Computed values

Formula; Space group; Case; Method; Remark; Result
bare β-Si3N4(0001); -; "Hf atom (in C9H24HfN3; bonded to 3 N, H and 2 C, and to N of the surface) of the adsorbed product of the step Hf(NEtMe)4 → Hf(NEtMe)3* + NEtMe*, coverage 0.67 per nm²"; r²SCAN on r²SCAN+rVV10 geometries; "the surface is metastable, as it has a lower form; the product may have lower forms; less sure, as electrons probably drifted into a level that the hole pulls down"; "atoms-in-molecules (AIM) charge on Hf with the core vacancy present and its charge counted 2.27 e; core-hole-induced increase in the adsorbate's Bader electron count (overestimates CT) 0.42"
ordered Hf₀.₅Zr₀.₅O₂; Pc, No. 7; zirconium vacancy paired with the oxygen vacancy (V_Zr–V_O), polar orthorhombic phase, Hf and Zr in alternate (001) planes, charge -2, on the O site with 2 Zr at 2.04 to 2.16 Å and 1 Hf at 2.13 Å, atom: Hf with 6 O at 2.00 to 2.16 Å, 2.3 Å from the defect; r²SCAN; -; "ground-state Bader charge of Hf 2.61 e; Hf Bader charge variation ΔQ with respect to the perfect lattice -0.05 e"
pristine monoclinic HfO₂(1̄11); -; "surface Hf atom (bonded to 6 O, and to Cl of the adsorbate; 1.3 Å below the adsorbate-free surface's top heavy atom; one of 2 alike) beside intact adsorbed BCl3, surface coverage 0.76 nm⁻²"; r²SCAN on r²SCAN+rVV10 geometries; -; "Bader charge on Hf in the ground state 2.63 e; atoms-in-molecules (AIM) charge on Hf with the core vacancy present and its charge counted 2.75 e"
Si(100)-2×1 surface saturated with H–Si–Si–NH₂ dimers, all oriented the same way within a row; -; Hf atom (bonded to 4 Cl, and to 2 N of the surface) of intact adsorbed HfCl4, surface coverage 0.85 nm⁻²; r²SCAN on r²SCAN+rVV10 geometries; less sure, as electrons probably drifted into a level that the hole pulls down; "atoms-in-molecules (AIM) charge on Hf with the core vacancy present and its charge counted 2.41 e; core-hole-induced increase in the adsorbate's Bader electron count (overestimates CT) 0.27"
AlN(101̄0) fully covered with Al-NH₂ and N-H groups (one NH₂ per top Al, one H per top N); -; "Hf atom (in C6H18HfN3; bonded to 3 N, and to 2 N of the surface) of the adsorbed product of the step N-H* + Hf(NMe2)4 → N-Hf(NMe2)3* + HNMe2, surface coverage 1.08 nm⁻²"; r²SCAN on r²SCAN+rVV10 geometries; the product may have lower forms; "Bader charge on Hf in the ground state 2.40 e; atoms-in-molecules (AIM) charge on Hf with the core vacancy present and its charge counted 2.40 e; core-hole-induced increase in the adsorbate's Bader electron count (overestimates CT) 0.31"
Os; P63/mmc; Hf on Os's site at the I2 stacking fault on (0001); r²SCAN; -; "Bader charge on Hf at the site closest to the fault plane 1.72 e; dNN(Hf), site closest to fault plane 2.766 angstrom; QTAIM charge of Hf at a site remote from the fault 1.69 e; shortest bond length of Hf in the bulk-like region away from the fault 2.732 angstrom; relaxation volume at a bulk-like site far from the fault plane 5.4 Å3"
α-cristobalite SiO2(101) with 4.9 single silanols per nm²; -; Hf atom (bonded to 4 Cl, and to 2 O of the surface) of intact adsorbed HfCl4, coverage 0.61 per nm²; r²SCAN on r²SCAN+rVV10 geometries; -; "Bader charge on Hf in the ground state 2.43 e; atoms-in-molecules (AIM) charge on Hf with the core vacancy present and its charge counted 2.45 e; core-hole-induced increase in the adsorbate's Bader electron count (overestimates CT) 0.17"
clean Mo(110); -; Hf atom (bonded to 3 N and 5 C) of intact adsorbed HfCp(NMe2)3, surface coverage 0.89 nm⁻²; r²SCAN on r²SCAN+rVV10 geometries; -; "Bader charge on Hf in the ground state 2.06 e; atoms-in-molecules (AIM) charge on Hf with the core vacancy present and its charge counted 1.69 e; core-hole-induced increase in the adsorbate's Bader electron count (overestimates CT) 1.13"
TiN(100) (clean surface); -; Hf atom (bonded to 4 I, and to N of the surface) of intact adsorbed HfI4, surface coverage 0.86 nm⁻²; r²SCAN on r²SCAN+rVV10 geometries; -; "Bader charge on Hf in the ground state 1.86 e; atoms-in-molecules (AIM) charge on Hf with the core vacancy present and its charge counted 1.44 e; core-hole-induced increase in the adsorbate's Bader electron count (overestimates CT) 1.20"
adsorbate-free (111) surface of CoSi₂ with Si/Co/Si as its top three atomic layers; -; Hf atom (bonded to 3 N and 5 C) of intact adsorbed HfCp(NMe2)3, surface coverage 0.91 nm⁻²; r²SCAN on r²SCAN+rVV10 geometries; -; "Bader charge on Hf in the ground state 2.13 e; atoms-in-molecules (AIM) charge on Hf with the core vacancy present and its charge counted 1.74 e; core-hole-induced increase in the adsorbate's Bader electron count (overestimates CT) 1.14"
hydroxyl-covered hexagonal La₂O₃(0001) bearing 10.0 OH groups per square nanometer; -; "Hf atom (in C6H18HfN3; bonded to 3 N, and to 3 O of the surface) of the adsorbed product of the step O-H* + Hf(NMe2)4 → O-Hf(NMe2)3* + HNMe2, surface coverage 0.83 nm⁻²"; r²SCAN on r²SCAN+rVV10 geometries; "one of several forms of this termination; the surface is metastable, as it has a lower form; the product may have lower forms"; Bader charge on Hf in the ground state 2.51 e
single Hf atom on S-deficient freestanding monolayer 1T-SnS₂, with a closest pair of S atoms removed from the top and bottom surfaces; -; as adsorbed; r²SCAN+rVV10; -; "QTAIM charge of Hf 1.73 e; Hf magnetic moment (Hirshfeld) 0.00 Bohr magnetons; net magnetic moment (spin) 0 Bohr magnetons; minimum Hf–S distance 2.37 angstrom; minimum Hf–Sn distance 2.80 angstrom"
Hf adatom on free-standing 1H-MoS₂ monolayer with a Mo monovacancy; -; as adsorbed; r²SCAN+rVV10; -; "QTAIM charge of Hf 1.99 e; Hf magnetic moment (Hirshfeld) 0.00 Bohr magnetons; net magnetic moment (spin) 0 Bohr magnetons; minimum Hf–S distance 2.49 angstrom; minimum Hf–Mo distance 3.22 angstrom"
monoclinic HfO2(010) between TiN(001) electrodes; -; "Hf atom (bonded to 6 O at 2.02 to 2.22 Å and 1 N at 2.59 Å; bonded to the added O; 2.6 Å into the monoclinic HfO2(010) from the electrode's outer plane) at interstitial O (2.1 Å into the monoclinic HfO2(010) from the electrode's outer plane) in a stack"; r²SCAN; "one small model of the interface; the stack has a lower, rebuilt form; includes a wider rearrangement of the stack; atoms move off their sites"; "Bader charge on Hf in the ground state 2.74 e; increase in electron population on the core-hole atom from states within about 1 eV of the Fermi energy 0.38"
Ag; Fm3̄m, No. 225; hafnium replacing silver at the intrinsic stacking fault on the (111) plane; r²SCAN (VASP); -; "Bader charge on Hf at the site closest to the fault plane 1.6 e; d_min(Hf–Ag) at the site closest to the fault plane 2.909 angstrom; Hf off-site displacement (site nearest the fault plane) 0.00 angstrom; QTAIM charge of Hf at a site remote from the fault 1.6 e; d_min(Hf–Ag) far from the fault 2.911 angstrom; off-site shift Δr(Hf) at a site remote from the fault 0.00 angstrom"
pristine monoclinic ZrO₂(1̄11); -; Hf atom (bonded to 3 N and 5 C, and to 2 O of the surface) of intact adsorbed HfCp(NMe2)3, surface coverage 0.75 nm⁻²; r²SCAN on r²SCAN+rVV10 geometries; -; "Bader charge on Hf in the ground state 2.42 e; atoms-in-molecules (AIM) charge on Hf with the core vacancy present and its charge counted 2.37 e; core-hole-induced increase in the adsorbate's Bader electron count (overestimates CT) 0.29"
fully H-covered 4H-SiC(0001) (one adatom on each surface Si site); -; "Hf atom (in Cl3Hf; bonded to 3 Cl, and to Si of the surface) of the adsorbed product of the step Si-H* + HfCl4 → Si-HfCl3* + HCl, surface coverage 1.02 nm⁻²"; r²SCAN on r²SCAN+rVV10 geometries; the product may have lower forms; "Bader charge on Hf in the ground state 2.15 e; atoms-in-molecules (AIM) charge on Hf with the core vacancy present and its charge counted 1.94 e; core-hole-induced increase in the adsorbate's Bader electron count (overestimates CT) 0.60"
RuAl(110) (clean surface); -; "Hf atom (in Cl3Hf; bonded to 3 Cl, and to 2 Ru and Al of the surface) of reacted HfCl4 (split into Cl3Hf (on Al and Ru) and Cl (on Al and Ru)), surface coverage 1.00 nm⁻²"; r²SCAN on r²SCAN+rVV10 geometries; other products may be lower; "Bader charge on Hf in the ground state 2.00 e; atoms-in-molecules (AIM) charge on Hf with the core vacancy present and its charge counted 1.69 e; core-hole-induced increase in the adsorbate's Bader electron count (overestimates CT) 1.10"
amorphous HfO₂ layer between (001)-oriented Ti₃AlC electrodes; -; "Hf atom (bonded to 5 O at 2.01 to 2.27 Å and 1 Al at 3.02 Å; 2.6 Å into the amorphous HfO2 from the electrode's outer plane) in a stack"; r²SCAN; "one small model of the interface; the stack's own moments are left out"; "Bader charge on Hf in the ground state 2.38 e; increase in electron population on the core-hole atom from states within about 1 eV of the Fermi energy 0.67"
Al; Fm3̄m, No. 225; Hf substituting for Al at the (111) coherent twin boundary; r²SCAN (VASP); -; "Bader charge on Hf at the site closest to the fault plane 0.6 e; d_min(Hf–Al) at the site closest to the fault plane 2.854 angstrom; Hf off-site displacement (site nearest the fault plane) 0.00 angstrom; QTAIM charge of Hf at a site remote from the fault 0.6 e; d_min(Hf–Al) far from the fault 2.852 angstrom; off-site shift Δr(Hf) at a site remote from the fault 0.00 angstrom"